Simulation summary

Calculations on AgCuCl2 (P4/mmm) with PBE yield an atomic volume of 20.0 Å^3/atom. Calculations on ZrTi3O8 (P-4m2) (-1.2% biaxial strain in the (110) plane) with rev-vdW-DF2 yield an atomic volume of 12.1 Å^3/atom. With PBE+D3(BJ), we obtain for WMoSe4 (P21/m) (+2.4% uniaxial strain along [100]) a strain energy of 6.434 meV/atom and a uniaxial stress (tension positive) of 4.074 GPa. With PBEsol, we obtain for Mn2SSe (R-3m) a magnetization M of 0.00 μB per atom. With PBE+D3(BJ), we obtain for VCl2Br2 (Cm) (at a pressure of 3 GPa) an a-axis lattice constant of 11.01 Å, a lattice constant b of 7.002 Å, a c-axis lattice parameter of 7.913 Å, a D_calc of 4.161 g/cc, a mean nearest-neighbor separation of 2.323 Å and an average V-site bond length (6 nearest neighbors) of 2.381 Å. With PBEsol, we obtain for a sheet of WMoTe4 a lowest ω_opt(Γ) (< 0 if imaginary) of 73.90 1/cm. With PBE, we obtain for RuMo (P-6m2) (ε_biax = -3.6% in the (0001) plane) a near-Fermi-level density of states (DOS, window half-width ≈ 0.2 eV) of 0.791 states/eV per atom, an avg. Fermi velocity v_F of 5.864 10⁵ m/s, a strain energy of 77.01 meV/atom and a ⟨σ_∥⟩ (tension positive) of -25.08 GPa. With r2SCAN, we obtain for Ti2ZrBa3O9 (P4/mmm) a CBM effective mass of 0.71 m₀. With SevenNet-l3i5 (machine-learned potential), we obtain for NiCoSi4 (C2/m) (+3% biaxial strain in (001), no Poisson relaxation) a strain energy of 23.91 meV/atom and a ⟨σ_∥⟩ (tension positive) of 8.874 GPa. With PBEsol, we obtain for HfZr2GeS8 (Pmm2) a near-Fermi-level density of states (DOS, window half-width ≈ 0.4 eV) of 0.345 states/eV per atom. Calculations on fluorite-type magnesium hydride with PET-OMat-S (machine-learned potential) yield a relative energy (rutile phase = 0) of 67.35 meV/atom. With PBEsol, we obtain for MoV2NbSe6 (R3) (remark: doubtful) a D_calc of 6.695 g/cc, a mean nearest-neighbor separation of 2.492 Å, an a-axis lattice constant of 6.111 Å, a c-axis lattice parameter of 17.59 Å and an average Se-site bond length (4 nearest neighbors) of 2.527 Å.